Computed values

Within transition-state theory on rev-vdW-DF2//r2SCAN+rVV10 (no better than guessing on published processes), the initial uptake of tricarbonyl(2,3-dimethylbutadiene)ruthenium after the inhibitor 3-hexyne (100 Pa; a full layer wherever it stays) on bare Ru(0001) vs. methylated a-SiO2 as a SiOCH model (2.8 nm⁻² Si-CH3, 1.4 nm⁻² OH) (precursor gas at 10 Pa) (remark: this method missed its lab check on sticking probabilities; first steps on ideal surfaces, not a film's selectivity; one patch of a glass that a learned potential made; the limits are for a further step that takes 1 s or no time; the slab may have a lower form; this approach missed its lab check on selectivity; uptake on Ru(0001) is rough; uptake on SiOCH may be too low) is found to have a lower bound on the uptake rate on Ru(0001) relative to that on SiOCH at 250 °C, as log10 of -10.3, a lower bound on the uptake rate on Ru(0001) relative to that on SiOCH at 350 °C, as log10 of -8.6, an upper bound of log_10(r_Ru(0001)/r_SiOCH), r = uptake rate, at 250 °C of -7.8 and an upper bound of log_10(r_Ru(0001)/r_SiOCH), r = uptake rate, at 350 °C of -6.2.